Calculated properties

We ran DFT (r2SCAN) on F on O's site next to Hf on Al's site in α-Al2O3 in R-3c (charge -2, atom: Al with 1 F at 1.82 Å and 5 O at 1.96 to 2.10 Å, 1.8 Å from the defect) and found that its Bader charge of Al (ground state) is 2.00 e and its change in the Bader charge of Al (from the perfect crystal) is -0.51 e.
When the second transition state in the aqueous cleavage of the Si-O bond of Si(OH)3-OPO(OH)2 (a cluster model of phosphosilicate glass) by two HF (3 further explicit waters, etchant at 1 mol/L, its parts already together, associative path; at this point: Si-O breaks) is calculated with B3LYP-D4/C-PCM, the Si-O distance (bond to the leaving group) is 2.385 Å and the magnitude of the imaginary frequency is 56 cm-1.
When the complex formed by a fluorine-for-oxygen substitution and a niobium-for-hafnium substitution in monoclinic hafnium oxide in P21/c, no. 14 (charge -1, spin 1/2, on the O site with 3 Hf at a mean 2.08 Å, about C1 symmetry, nucleus: Nb with 6 O at 2.10 to 2.28 Å and 1 F at 2.24 Å, part of the defect and with the most spin) is calculated with r²SCAN on HSE06 geometries (remark: transition-metal guests' couplings missed their lab check; this charge is never the stable one; the orbital term is left out, and may be large; in a test radical the isotropic part was over 25% off the all-electron value), the axial ⁹³Nb hyperfine coupling b (A∥ = a + 2b) is -65.9 MHz.
When Au on Ga's site in beta-Ga2O3 in C2/m (charge -1, spin 1/2, on the Ga site with 6 O at a mean 2.00 Å, about C1 symmetry, nucleus: Ga with 6 O at 1.94 to 2.10 Å, 3.16 Å from the atom with the most spin) is calculated with DD-PBE0 on HSE06 geometries (remark: the isotropic part lacks core polarization), the isotropic ⁶⁹Ga hyperfine coupling a is -20.1 MHz and the axial ⁶⁹Ga hyperfine coupling b (A∥ = a + 2b) is -0.27 MHz.
We ran DFT (r2SCAN) on an O atom (bonded to 2 In and 1 Ga; 2.74 Å from the defect) at an O vacancy with one H 4.4 Å away (charge +1; as H on metal; the missing O was bonded to 1 In and 2 Ga; the metals nearest to the vacant site are Ga at 2.1 Å, Ga at 2.5 Å, In at 2.7 Å, In at 3.1 Å and Ga at 3.2 Å) in In-Ga-O in the amorphous phase (In:Ga at. ratio 2:1) (remark: not checked against measurements; a learned potential made the glass; without the cell's charged background, about 0.2 eV higher per unit of positive charge; with the core hole its sign may differ) and found that its initial-state O 1s binding-energy shift (relative to its element's mean in the defect-free film) is 0.46 eV and its initial-state O 1s binding-energy shift (relative to the same atom without the defect) is 0.15 eV.
We ran r²SCAN on r²SCAN+rVV10 geometries on an O atom (in C4H13HfN2O; bonded to H and Hf, and to Zr of the surface) of the adsorbed product of the step O-Hf(NMe2)3* + H2O → O-Hf(NMe2)2(OH)* + HNMe2 (earlier: Hf(NMe2)4 binds at O-H and loses NMe2 as HNMe2) on hydroxylated monoclinic ZrO2(-111) surface (4.5 bridging OH/nm²) (adsorbate coverage of 0.75 per nm²) (remark: the product may have lower forms) and found that its Bader charge of O (ground state) is -1.35 e, its Bader charge of O (with the core hole, counting its charge) is -0.83 e and its adsorbate's gain of Bader electrons with the core hole (which overstates the charge transfer) is 0.22.
We ran DFT (r2SCAN) on bulk GaP (F-43m) in which 3.12% of the gallium sites are occupied by cadmium (impurity density 7.7×10²⁰ cm⁻³) (periodic dopants in the neutral charge state, lattice vectors of the r2SCAN-relaxed undoped host, spin-orbit effects omitted) (remark: not checked against measurements) and found that its Fermi level below the valence band edge is 0.196 eV and its Fermi level below the conduction band edge is 1.981 eV.
We ran RPBE on r²SCAN geometries on Na on Ni's site in amorphous Ni60Nb40 (mean over sites) (remark: not checked against measurements; a learned potential made the glass; only 2 sites gave a value) and found that its substitution energy (against bulk Na and bulk Ni) is 3.22 eV.
When an antimony-for-yttrium substitution in cubic yttrium oxide in Ia-3, no. 206 (Y site with O coordination number 6 and average bond distance 2.28 Å, supercell moment 0 μB for charge 0, 1 μB for charge -1, metastable atomic arrangement for charge 0) is calculated with DFT (r2SCAN) (remark: one charge is never the lowest (negative U); the host also self-traps holes; such energies were too low in their lab check), the vertical emission energy if radiative (hole capture at charge -1) is 2.03 eV.
When an O atom (of a hydroxyl; neighbours Zn at 2.08 Å (which has 3 O), In at 2.15 Å (6 O), In at 2.43 Å (6 O); H at 0.968 Å; 0.97 Å from the defect) at interstitial H (charge -1; as a hydroxyl; nearest metals Zn at 2.5 Å, In at 2.6 Å, In at 2.7 Å, In at 2.7 Å and In at 2.7 Å) in amorphous phase of InGaZnO4 (3 K/ps quench) is calculated with LAK ΔSCF on r²SCAN geometries (remark: a learned potential made the glass; metals trap two of the electrons, and in HSE06 such forms are almost never as stable as charge +1; includes a lasting rearrangement of the glass; without the cell's charged background, about 0.2 eV higher per unit of positive charge), the core-level O 1s binding-energy shift (relative to its element's mean in the defect-free film) is 1.63 eV.
We ran HSE06 ΔSCF on r²SCAN geometries on the complex formed by an oxygen-for-nitrogen substitution and a scandium-for-gallium substitution in gallium nitride (charge +1, atom: O with 3 Ga at 2.01 to 2.03 Å and 1 Sc at 2.08 Å, part of the defect) (remark: such values missed their lab check) and found that its core-level O 1s binding-energy shift (relative to O on N's site at charge +1) is -0.05 eV.
When the complex formed by a substitutional indium dopant and a substitutional selenium dopant in silicon (total spin moment of 0 μB in the +1 charge state and 1 μB in the 0 charge state) is calculated with DFT (r2SCAN), the mass-weighted displacement ΔQ between the charge states (+1/0) is 1.22 amu^½ Å and the largest displacement of an atom between the charge states (+1/0) is 0.08 Å.